1. gas-phase dissociative ionization e⁻ + RuCp(allyl)(CO) → Ru(allyl)(CO) + Cp⁺ + 2 e⁻: PBE0-D3(BJ)//ωB97X-D3(BJ) (remark: not checked against measurements) 0 K thermochemical threshold energy 12.44 eV
2. gas-phase dissociative electron attachment e⁻ + AlH(iBu) → AlH + iBu⁻: PBE0-D3(BJ)//ωB97X-D3(BJ) (remark: not checked against measurements) 0 K thermochemical threshold energy 1.96 eV
3. gas-phase dissociative ionization e⁻ + n-Si4H10 → SiH3SiHSiH2SiH3 + H⁺ + 2 e⁻, parent molecule: tetrasilane: CCSD(T)//ωB97X-D3(BJ) (remark: not checked against measurements) 0 K thermochemical threshold energy 17.25 eV
4. the gas-phase dissociative ionization e⁻ + GeH2(OMe2) → GeH2⁺ (as loosely held pieces) + Me2O + 2 e⁻: B2GP-PLYP-D3(BJ)//ωB97X-D3(BJ) (remark: not checked against measurements) 0 K thermochemical threshold energy 9.48 eV
5. the gas-phase ion-pair formation e⁻ + InClBr2 → InBr2⁺ + Cl⁻ + e⁻: PBE0-D3(BJ)//ωB97X-D3(BJ) (remark: not checked against measurements) 0 K thermochemical threshold energy 7.88 eV
6. I⁻ formation from gaseous IrI(CO) by electron-induced ion-pair dissociation, leaving Ir(CO)⁺: CCSD(T)//ωB97X-D3(BJ) (remark: not checked against measurements; a ground state's spin is unsure) 0 K thermochemical threshold energy 7.92 eV
7. appearance of I⁺ from gaseous TiI₄ under electron impact (co-products: TiI₃ + 2 e⁻): r²SCAN-D4//ωB97X-D3(BJ) (remark: not checked against measurements; includes a large, rough spin-orbit shift) 0 K thermochemical threshold energy 13.08 eV
8. electron-attachment-induced cleavage of vapor-phase CHF₂O into neutral CHF₂ and the atomic oxygen anion, parent molecule: difluoromethoxy radical: CCSD(T)//ωB97X-D3(BJ) (remark: not checked against measurements) 0 K thermochemical threshold energy 2.80 eV